According to r2SCAN+U, rhombohedral FeRhO₃ (R3̄, rhombohedral) has a maximum local magnetic moment of 3.87 μ_B, a saturation magnetization of 0.00 T and a min(E_non-FM) − E_FM of -23 meV per magnetic atom. At the r2SCAN+U level, triclinic MnFe₂CrO₆ (P1, triclinic) shows a maximum local magnetic moment of 3.87 μ_B, a saturation magnetization of 0.35 T and a min(E_non-FM) − E_FM of -155 meV per magnetic atom. According to r2SCAN+U, orthorhombic AlWO₄ (Cmmm, orthorhombic) has a maximum local magnetic moment of 0.41 μ_B, a saturation magnetization of 0.00 T and a min(E_non-FM) − E_FM of -90 meV per magnetic atom. According to r2SCAN meta-GGA, Tl2MgNiGaAl9F36 (P-1) (remark: the magnetic order is undecided) has a maximum local magnetic moment of 1.73 μ_B, a saturation magnetization of 0.04 T and a min(E_non-FM) − E_FM of 0.0 meV per magnetic atom. According to r2SCAN meta-GGA, rhombohedral MnGe₅Te₆Se (R3m, rhombohedral) (remark: the magnetic order is undecided) has a maximum local magnetic moment of 4.10 μ_B, a saturation magnetization of 0.00 T, a Fermi-level spin polarization magnitude of 0.00 % and a min(E_non-FM) − E_FM of -2 meV per magnetic atom. At the r2SCAN meta-GGA level, NiMn5N5 (C2/m) shows a maximum local magnetic moment of 3.35 μ_B, a saturation magnetization of 0.34 T, a Fermi-level spin polarization magnitude of 6 % and a min(E_non-FM) − E_FM of -217 meV per magnetic atom. At the r2SCAN meta-GGA level, hexagonal Ba₄Zn₃Ga₅ (P6̄m2, hexagonal) (remark: the magnetic order is undecided) shows a maximum local magnetic moment of 0.06 μ_B, a saturation magnetization of 0.00 T and a Fermi-level spin polarization magnitude of 8 %. At the r2SCAN meta-GGA level, LuMnGa (Pnma) shows a maximum local magnetic moment of 3.83 μ_B, a saturation magnetization of 0.00 T, a Fermi-level spin polarization magnitude of 0.00 % and a min(E_non-FM) − E_FM of -89 meV per magnetic atom. At the r2SCAN meta-GGA level, triclinic Gd₉Ti₆NbO₂₈ (P1, triclinic) (remark: the magnetic order is undecided) shows a maximum local magnetic moment of 6.86 μ_B, a saturation magnetization of 0.15 T and a min(E_non-FM) − E_FM of -3 meV per magnetic atom. At the r2SCAN+U level, orthorhombic BaCr₂VO₆ (Cmcm, orthorhombic) shows a maximum local magnetic moment of 2.40 μ_B, a saturation magnetization of 0.00 T and a min(E_non-FM) − E_FM of -22 meV per magnetic atom. According to r2SCAN meta-GGA, trigonal Ni₅Ga₂Te₂ (P3̄m1, trigonal) (remark: the magnetic order is undecided) has a maximum local magnetic moment of 0.17 μ_B, a saturation magnetization of 0.04 T, a Fermi-level spin polarization magnitude of 16 % and a min(E_non-FM) − E_FM of 1 meV per magnetic atom. At the r2SCAN meta-GGA level, cubic ZnV₄S₈ (F4̄3m, cubic) shows a maximum local magnetic moment of 1.38 μ_B, a saturation magnetization of 0.30 T and a min(E_non-FM) − E_FM of 10 meV per magnetic atom. At the r2SCAN+U level, rhombohedral InMoO₃ (R3c, rhombohedral) (remark: the magnetic order is undecided) shows a maximum local magnetic moment of 1.82 μ_B, a saturation magnetization of 0.56 T and a min(E_non-FM) − E_FM of 0.1 meV per magnetic atom. According to SCAN, cubic BaPbMnTcO₆ (F4̄3m, cubic) has a maximum local magnetic moment of 2.23 μ_B and a saturation magnetization of 0.00 T. According to r2SCAN+U, Ba3Mo2O8 (C2/c) (remark: the magnetic order is undecided) has a maximum local magnetic moment of 0.43 μ_B, a saturation magnetization of 0.11 T and a min(E_non-FM) − E_FM of -1 meV per magnetic atom. At the r2SCAN meta-GGA level, Ba2Sr2NiCrOs2O12 (R-3m) shows a maximum local magnetic moment of 2.19 μ_B, a saturation magnetization of 0.19 T, a Fermi-level spin polarization magnitude of 100 % and a min(E_non-FM) − E_FM of -132 meV per magnetic atom. According to r2SCAN+U, monoclinic NiCr₂O₇ (nickel(II) dichromate) (P2₁/c, monoclinic) has a maximum local magnetic moment of 1.68 μ_B, a saturation magnetization of 0.00 T and a min(E_non-FM) − E_FM of -4 meV per magnetic atom. At the r2SCAN meta-GGA level, triclinic Mo₈O₁₅N (P1, triclinic) (remark: the magnetic order is undecided) shows a maximum local magnetic moment of 0.28 μ_B, a saturation magnetization of 0.03 T, a Fermi-level spin polarization magnitude of 17 % and a min(E_non-FM) − E_FM of -5 meV per magnetic atom. At the r2SCAN meta-GGA level, BaMo3S6 (Amm2) (remark: the magnetic order is undecided) shows a maximum local magnetic moment of 0.49 μ_B and a saturation magnetization of 0.10 T. At the r2SCAN meta-GGA level, cubic ordered Hf₀.₅Ti₀.₅Nb (F4̄3m, cubic) shows a maximum local magnetic moment of 1.12 μ_B, a saturation magnetization of 0.23 T, a Fermi-level spin polarization magnitude of 32 % and a min(E_non-FM) − E_FM of 74 meV per magnetic atom. At the r2SCAN meta-GGA level, G-phase MnAl₁₂ shows a maximum local magnetic moment of 2.09 μ_B, a saturation magnetization of 0.00 T, a Fermi-level spin polarization magnitude of 0.00 % and a min(E_non-FM) − E_FM of -97 meV per magnetic atom. According to r2SCAN meta-GGA, rhombohedral BeMnO₃ (R3̄c, rhombohedral) has a maximum local magnetic moment of 2.42 μ_B, a saturation magnetization of 0.00 T and a min(E_non-FM) − E_FM of -53 meV per magnetic atom. According to r2SCAN+rVV10, rhombohedral Na₂In₃ZrTe₆ (R3̄m, rhombohedral) (remark: the magnetic order is undecided) has a maximum local magnetic moment of 0.56 μ_B, a saturation magnetization of 0.03 T, a Fermi-level spin polarization magnitude of 26 % and a min(E_non-FM) − E_FM of 0.0 meV per magnetic atom. According to r2SCAN+U, RbCrVO3F3 (Pnma) (remark: the magnetic order is undecided) has a maximum local magnetic moment of 2.37 μ_B, a saturation magnetization of 0.28 T and a min(E_non-FM) − E_FM of 1 meV per magnetic atom.